Calculated properties

| crystal | symmetry | system | method | ΔHf [eV/atom] | experimental value |
|---|---|---|---|---|---|
| KCu₂Cl₄F | No. 123 | - | DFT-r2SCAN | -1.24 | - |
| LiTcN₂ | No. 160 | - | DFT-r2SCAN | -0.59 | - |
| Zr2Mo3O10 | P-1 | - | DFT-r2SCAN | -2.71 | - |
| BaCoTe₃ | No. 11 | - | DFT-r2SCAN | -0.89 | - |
| AgTa2Se4 | P63/mmc | no spin | r2SCAN+rVV10 | -0.75 | - |
| Fr₄SnTe₄ | No. 218 | - | r2SCAN+rVV10 | -1.01 | - |
| AlSn3Sb3 | P3m1 | - | r2SCAN+rVV10 | -0.06 | - |
| Mg₂CoSe₃ | No. 164 | - | r2SCAN+rVV10 | -0.99 | - |
| AcFeO3 | Imma | - | DFT-r2SCAN | -2.79 | - |
| Hf₆Ge | No. 14 | - | DFT-r2SCAN | -0.24 | - |
| orthorhombic yttrium orthoaluminate | - | - | DFT-r2SCAN | -3.64 | formation enthalpy = -1813.4 kJ/mol (perovskite, 298 K) |
| PtTiF₇ | No. 13 | - | r2SCAN+rVV10 | -2.59 | - |